Within WC, NiSi2 (space group I4/mmm) is found to have a density of states at the Fermi level of 0.565 states/eV per atom and an average Fermi velocity of 6.322 10⁵ m/s.